First-principles data

| Crystal | Space group | System | Theory | Remark | ⁸⁹Y isotropic hyperfine coupling constant [MHz] | Anisotropic ⁸⁹Y hyperfine parameter b (A∥ = a + 2b) [MHz] |
|---|---|---|---|---|---|---|
| cubic Y₂O₃ | Ia-3 | vacancy–N defect pair (V_Y–N_O), charge -1, spin 1/2, on the Y site with 6 O at a mean 2.28 Å, about C1 symmetry, nucleus: Y with 6 O at 2.24 to 2.33 Å, 5.0 Å from the atom with the most spin | HSE06 | this charge is never the stable one; the isotropic part lacks core polarization | -1.91 | -0.20 |